Simulation summary

With r²SCAN, we obtain for tetragonal Gd₂AsN (space group No. 123) (remark: without LO-TO splitting) a top zone-centre optical mode of 240 cm-1.
With r²SCAN, we obtain for hexagonal NiRu₂ (space group No. 189) an E_f of 0.13 eV per atom.
With evGW0@r2SCAN, we obtain for monoclinic CdCu₂SiSeTe₃ (space group No. 8) (under uniaxial strain of -2% in the [100] direction) a calculated minimum direct band gap of 0.979 eV.
Calculations on MnAuNi (space group I4mm) with r²SCAN (remark: not the ground state) yield a theoretical density of 12.18 g/cm³, a mean nearest-neighbor separation of 2.571 Å, a length of lattice vector a of 3.070 Å, a c lattice constant of 8.983 Å and a mean bond length between the Mn site and its 12 nearest neighbours of 2.748 Å.